Calculated properties

At the r2SCAN level, Hf3Co2 (Immm) shows a R(450 nm) of 56 %, a R(550 nm) of 58 %, a R(633 nm) of 59 % and a R(650 nm) of 58 %. At the r2SCAN level, intermetallic LaPdZn2Ga (Imm2, No. 44) shows a zz component of the La electric-field-gradient tensor in its principal axis system of -1.97 ×10²¹ V/m², a La-site field-gradient asymmetry parameter of 0.98, an absolute value of eQV_zz/h at the lanthanum nucleus of 9.80 MHz, a highest ν_NQR(La) of 1.88 MHz, a zz component of the Pd electric-field-gradient tensor in its principal axis system of 10.9 ×10²¹ V/m² and a Pd-site field-gradient asymmetry parameter of 0.38. According to r2SCAN+rVV10, Rb4NpPu3S8 (R-3m) has an E_f of -2.0 eV/atom. At the r2SCAN+rVV10 level, the strontium silver antimonide SrAgSb2 (P4/nmm, No. 129) shows an imaginary part of the interband dielectric function at 0.5 eV of 80, an imaginary part of the interband dielectric function at 0.75 eV of 32, an imaginary part of the interband dielectric function at 1 eV of 14, an imaginary part of the interband dielectric function at 1.25 eV of 7.1, an imaginary part of the interband dielectric function at 1.5 eV of 4.3 and an imaginary part of the interband dielectric function at 2 eV of 2.4. At the r2SCAN+U level, the lithium thallium plutonium fluoride LiTl2PuF6 (Pmmn, No. 59) shows an E_f of -3.0 eV/atom. According to r2SCAN+U, the silver copper cobalt fluoride AgCuCo2F8 (Cmmm, No. 65) has a zz component of the Co electric-field-gradient tensor in its principal axis system of -9.49 ×10²¹ V/m², a Co-site field-gradient asymmetry parameter of 0.01, an absolute value of eQV_zz/h at the cobalt nucleus of 96.3 MHz and a highest ν_NQR(Co) of 20.6 MHz. At the r2SCAN level, intermetallic CaAu2Zn2Ga (P-3m1, No. 164) shows a N(EF) including spin-orbit coupling of 0.32 per eV per atom. According to r2SCAN, Cr3GeC2 (P63/mmc) has a mean net atomic charge of Cr from Bader analysis of 1.21 e, a mean net atomic charge of Ge from Bader analysis of -0.58 e and a mean net atomic charge of C from Bader analysis of -1.52 e. At the r2SCAN level, the potassium yttrium hafnium sulfide K3Y2HfS6 (C2/m, No. 12) shows a 4d-projected local density of states at the Fermi level per eV per yttrium atom of 0.82, a 5d-projected local density of states at the Fermi level per eV per hafnium atom of 1.50 and a 3p-projected local density of states at the Fermi level per eV per sulfur atom of 0.078. At the r2SCAN level, the sodium scandium indium sulfide Na3Sc2InS6 (C2/m, No. 12) shows a density of states effective mass for electrons of 1.8 mₑ, a Nc at room temperature of 6.2e+19 cm^-3, an energy difference between the first and second conduction bands of 0.62 eV, a mh of 1.2 mₑ, a hole DOS effective mass of 2.3 mₑ and a Nv at room temperature of 8.9e+19 cm^-3. According to r2SCAN, CaFe2P2 (I4/mmm) (remark: With all its spins parallel, the crystal lies 62 meV per spin above this order in r2SCAN, which is far less than in the model. So its spins don't follow the model, and none of these values can be relied on) has a Weiss constant θ of -1380 K. At the r2SCAN level, intermetallic CaScAuSn (F-43m, No. 216) shows a scandium 3d occupation number per atom of 1.8, a centre of gravity of the occupied Sc 3d states with respect to the Fermi energy of -2.21 eV, a gold 5d occupation number per atom of 9.7, a centre of gravity of the occupied Au 5d states with respect to the Fermi energy of -4.87 eV, a tin 5s occupation number per atom of 1.6 and a centre of gravity of the occupied Sn 5s states with respect to the Fermi energy of -7.75 eV. At the r2SCAN+rVV10 level, As1 Cu1 Se3 Tl1 (P21/m, No. 11) shows an atomic volume of 24 Å^3/atom. According to r2SCAN+U, the vanadium fluoride V3F10 (Pmma, No. 51) has a net magnetization of 0.4 μB/atom. At the r2SCAN level, O6 S1 Sr3 (Cmc21, No. 36) shows an energy separation ΔE to the next valence band of 0.33 eV. At the r2SCAN level, Zr2Pd3Au (P4mm) shows a reflectance trough wavelength of 670 nm and a reflectivity at the dip wavelength of 35 %.